{"compound": "Al1 Ca1 Pt2 Si1(100) slab", "space_group": "P4/nmm", "system": "thickness t = 16.5 Å", "method": "DFT (PBEsol)", "vacuum work function [eV]": 3.92}
{"compound": "alpha-copper indium diselenide", "system": "substitutional Fe on the Cu site, 12.5% Fe-doped", "method": "DFT (PBEsol)", "total spin magnetic moment of the cell [Bohr magnetons]": 3.074, "largest on-site spin moment [Bohr magnetons]": 2.670}
{"compound": "hafnium tritelluride", "space_group": "P2₁/m", "method": "optB88-vdW", "density of states N(E) averaged over approximately E_F ± 0.4 eV [states/eV per atom]": 0.310}
{"compound": "sodium hexachlorozirconate", "space_group": "R3̄", "system": "two-dimensional (2D) nanosheet, 2-layer", "method": "rVV10", "remark": "doubtful: the result may have an error that comes from the set-up or the analysis", "conduction-band effective mass [m_0]": 2.60}
{"compound": "Cu2 La1 Mg6", "space_group": "P4/mmm", "system": "substitutional Mn on the Cu site, 25% Mn-doped", "method": "r2SCAN+rVV10", "remark": "doubtful: the k-mesh, or the interpolation on it, may be too coarse", "density of states N(E) averaged over approximately E_F ± 0.4 eV [states/eV per atom]": 0.503, "spin polarization near E_F [%]": -2.63}
{"compound": "Nb2 Ni1 Pt1", "space_group": "P4/mmm", "system": "substitutional Al on the Ni site, 1/8 substitution", "method": "PET-OMat-S (machine-learned potential)", "substitution energy [eV]": -0.45}
{"compound": "strontium orthogermanate", "space_group": "P2₁/c", "system": "substitutional Bi on the Sr site (8-fold site), 1/8 substitution", "method": "hybrid DFT (HSE06)", "remark": "doubtful: differences from other cells or methods may come from unequal k-meshes, smearings or other settings", "largest on-site spin moment [Bohr magnetons]": 0.200}
{"compound": "Cu3 Ga1 Mg2", "space_group": "P6₃/mmc", "method": "DFT-LDA", "density of states N(E) averaged over approximately E_F ± 0.4 eV [states/eV per atom]": 0.277}
{"compound": "V6Au", "space_group": "R-3", "system": "(10-10) surface, 16.1 Å film", "method": "hybrid DFT (HSE06)", "remark": "doubtful: it includes the strain energy of another functional's geometry", "surface energy γ [J m⁻²]": 2.51}
{"compound": "La4 N2 S1 Se2(010) slab", "space_group": "C2/m", "system": "thickness t = 6.0 Å", "method": "DFT (PBEsol)", "conduction band minimum below the vacuum level [eV]": 3.20}
{"compound": "dicalcium silicate", "space_group": "C2/c", "method": "SevenNet-l3i5 (machine-learned potential)", "formation energy per atom [eV atom⁻¹]": -3.02, "expt.": "Ca2SiO4 (β (larnite), P21/c): formation enthalpy = -2304.8 kJ/mol (298 K)"}
{"compound": "Rh1 Sb1 Zn1(110) slab", "space_group": "F4̄3m", "system": "thickness t = 4.3 Å", "method": "MVS", "vacuum work function [eV]": 4.48}